Relaxed structures from a DFT study of Sc in place of Ti at the 180° domain wall on (100) in tetragonal BaTiO3

They can include metastable forms and reference structures, such as a clean host or a free molecule. Learned potentials proposed many of the starting structures, and made any amorphous part.

The defect with the wall at one place (Ba36O108ScTi35, charge -1), relaxed in r2SCAN+rVV10:
180
Lattice="8.3186 0 0 0 7.8106 0 -0.0004 0 35.1627" pbc="T T T"
Ba 4.146 0.02 0.003
Ba 8.307 0.02 0.002
O 2.067 1.971 0.003
O 6.226 1.972 0.003
Ba 4.146 3.925 0.003
Ba 8.307 3.925 0.002
O 2.067 5.877 0.003
O 6.227 5.877 0.003
O 2.116 0.019 1.948
O 6.276 0.019 1.949
O 2.115 3.924 1.948
O 6.276 3.924 1.949
O 0.102 1.972 1.956
Ti 1.935 1.973 1.958
O 4.263 1.972 1.956
Ti 6.096 1.973 1.957
O 0.102 5.877 1.956
Ti 1.936 5.878 1.958
O 4.263 5.877 1.956
Ti 6.096 5.878 1.958
Ba 4.089 0.02 3.905
Ba 8.25 0.02 3.906
O 2.116 1.972 3.897
O 6.276 1.972 3.9
Ba 4.089 3.925 3.905
Ba 8.25 3.925 3.906
O 2.117 5.877 3.897
O 6.276 5.877 3.899
O 2.109 0.02 5.842
O 6.269 0.02 5.847
O 2.109 3.925 5.842
O 6.269 3.924 5.847
O 0.102 5.878 5.85
O 4.264 5.878 5.85
O 0.102 1.972 5.851
Ti 1.93 1.972 5.864
O 4.264 1.972 5.85
Ti 6.091 1.972 5.861
Ti 1.93 5.877 5.863
Ti 6.091 5.877 5.862
Ba 4.087 0.02 7.807
Ba 8.248 0.019 7.808
O 2.116 1.972 7.788
O 6.274 1.972 7.795
Ba 4.087 3.925 7.807
Ba 8.248 3.925 7.808
O 2.118 5.878 7.785
O 6.276 5.877 7.793
O 2.106 0.021 9.732
O 6.267 0.02 9.744
O 0.098 1.972 9.748
O 4.262 1.972 9.749
O 2.106 3.924 9.732
O 6.267 3.923 9.744
O 0.098 5.877 9.745
O 4.263 5.877 9.745
Ti 1.927 1.972 9.771
Ti 6.089 1.973 9.765
Ti 1.927 5.877 9.767
Ti 6.089 5.878 9.766
Ba 4.084 0.021 11.711
Ba 8.244 0.021 11.711
O 2.11 1.973 11.681
O 6.269 1.971 11.697
Ba 4.084 3.924 11.711
Ba 8.244 3.924 11.711
O 2.118 5.878 11.665
O 6.27 5.876 11.689
O 2.101 0.027 13.619
O 2.101 3.918 13.618
O 0.083 5.877 13.635
O 4.264 5.877 13.637
O 6.267 0.02 13.652
O 0.091 1.972 13.653
Ti 1.919 1.971 13.679
O 4.264 1.972 13.661
Ti 6.09 1.974 13.675
O 6.267 3.921 13.652
Ti 1.918 5.877 13.663
Ti 6.088 5.88 13.669
O 2.105 5.878 15.515
Ba 4.092 0.016 15.63
Ba 8.248 0.008 15.631
O 2.092 1.972 15.59
O 6.271 1.971 15.611
Ba 4.092 3.929 15.63
Ba 8.248 3.937 15.631
O 6.246 5.876 15.594
O 6.249 0.03 17.58
O 2.119 0.1 17.581
O 0.066 1.972 17.58
Ti 1.904 1.972 17.579
O 4.273 1.972 17.58
Ti 6.095 1.973 17.579
O 2.119 3.845 17.581
O 6.248 3.912 17.58
Sc 2.025 5.878 17.579
O 4.275 5.877 17.58
Ti 6.193 5.879 17.579
O 8.232 5.877 17.58
Ba 4.096 0.016 19.53
Ba 8.252 0.008 19.529
O 6.273 1.971 19.549
Ba 4.096 3.929 19.531
Ba 8.252 3.937 19.529
O 2.093 1.972 19.571
O 2.105 5.877 19.645
O 6.248 5.877 19.567
O 2.116 0.026 21.546
O 6.28 0.021 21.513
O 0.096 1.972 21.505
Ti 1.929 1.973 21.479
O 4.27 1.972 21.497
Ti 6.102 1.973 21.485
O 2.116 3.917 21.546
O 6.28 3.923 21.513
O 0.087 5.878 21.524
Ti 1.929 5.878 21.495
O 4.268 5.877 21.521
Ti 6.1 5.878 21.489
Ba 4.151 0.021 23.45
Ba 4.151 3.924 23.45
Ba 8.312 0.021 23.455
O 2.066 1.972 23.483
O 6.227 1.972 23.466
Ba 8.312 3.924 23.455
O 2.067 5.877 23.499
O 6.227 5.877 23.475
O 2.023 0.02 25.432
O 6.18 0.02 25.42
Ti 2.202 1.973 25.395
O 4.037 1.972 25.42
Ti 6.358 1.974 25.401
O 8.19 1.972 25.421
O 2.023 3.923 25.432
O 6.18 3.923 25.42
Ti 2.204 5.879 25.4
O 4.039 5.877 25.425
Ti 6.357 5.879 25.4
O 8.19 5.877 25.424
Ba 0.046 0.02 27.36
Ba 4.204 0.021 27.359
O 2.019 1.971 27.38
O 6.178 1.971 27.372
Ba 0.046 3.926 27.36
Ba 4.204 3.925 27.359
O 2.018 5.877 27.384
O 6.178 5.876 27.375
O 2.025 0.019 29.326
O 6.183 0.019 29.321
Ti 2.204 1.974 29.303
O 4.032 1.972 29.317
Ti 6.362 1.975 29.306
O 8.189 1.972 29.317
O 2.025 3.924 29.326
O 6.183 3.923 29.321
Ti 2.204 5.879 29.304
O 4.032 5.877 29.318
Ti 6.362 5.88 29.305
O 8.189 5.877 29.318
Ba 0.045 0.02 31.262
Ba 4.202 0.02 31.262
O 2.017 1.971 31.271
O 6.177 1.971 31.269
Ba 0.045 3.926 31.262
Ba 4.202 3.926 31.262
O 2.017 5.876 31.272
O 6.176 5.877 31.269
O 2.018 0.019 33.221
O 6.177 0.019 33.219
Ti 2.198 1.974 33.209
O 4.032 1.972 33.212
Ti 6.357 1.973 33.21
O 8.19 1.972 33.212
O 2.018 3.924 33.221
O 6.177 3.924 33.219
Ti 2.198 5.879 33.209
O 4.032 5.877 33.212
Ti 6.356 5.878 33.209
O 8.19 5.877 33.212
